DFT results

bare (10-10) surface of wurtzite ZnO, recoil ejection of Zn from the surface, kick along the outward normal to the Zn atom, which has 3 Zn-O bonds to the surface and lies 0.34 Å below the highest atom, 1.34 nm² cell at 0 K by r2SCAN → mean Zn-O bond length between it and the substrate before the kick 1.90 angstrom, pre-kick Bader charge of the kicked Zn 1.22 e, mean Bader charge on the bonded O neighbors before the kick -1.24 e